- ordered In0.5Ga0.5O [R3m, rhombohedral], 2D form, 3 layers: LDA (remark: doubtful) ionization energy 5.66 eV
- SiO2(010) surface [Pna21, orthorhombic], 10.6 Å film: PBEsol ionization energy 8.03 eV; vs measured: SiO2 (amorphous): ionisation energy = 9.4 eV
- Pb6S5Se(100) surface [C2/m, monoclinic], 6.4 Å film: HSE06 ionization energy 4.69 eV
- Hg6Si2O7, zinc replacing mercury (ZnHg) (site 2 of 2) in a sheet, 16.7% Zn: PBE+D3(BJ) ionization energy 5.47 eV
- molybdenum selenide MoSe2, vanadium replacing molybdenum in a sheet, 25% V: PBEsol+U ionization energy 5.41 eV
- lead tin oxide Pb5SnO6 [Pm, monoclinic], 2D form, 1 layer: LDA (remark: doubtful) ionization energy 4.49 eV
- indium nitride InN, film, in (110) orientation,, about 8 Å thick, with Sc for the outermost In: PBEsol ionization energy 3.63 eV
- lithium iodide LiI [Fm-3m, cubic], (110) surface, 6.3 Å film: LAK ionization energy 5.74 eV; vs measured: LiI (Fm-3m): ionisation energy = 7.3 eV (photoemission threshold)
- indium aluminum gallium sulfide In3AlGa2S6, 2D form: PBE+D3 (remark: doubtful) ionization energy 6.64 eV
- ordered Sn0.5Ge0.5Se0.5S0.5, 2D form: PBE0@PBE ionization energy 5.31 eV
- SC16 GaAs(001) surface, 10.6 Å film: HSE03 ionization energy 5.04 eV; vs measured: GaAs (F-43m): ionisation energy = 5.4 eV ((001) face, c(2x8) reconstruction, corrected value, ultraviolet photoemission)
- In2CS(11-20) surface [R3m, rhombohedral], 7.6 Å film: PBEsol ionization energy 4.97 eV
- SnPtSe4, sheet: LDA ionization energy 5.67 eV
- cadmium zinc telluride Cd2ZnTe3 [P3m1, trigonal], (11-20) surface, 9.1 Å film: AM05 ionization energy 5.30 eV
- Hg2P3Cl(001) surface [C2/c, monoclinic], 11.2 Å film: PBE+D3 ionization energy 5.12 eV
- Cd3Se2Te(10-10) surface [P63mc, hexagonal], 7.6 Å film: r²SCAN ionization energy 5.58 eV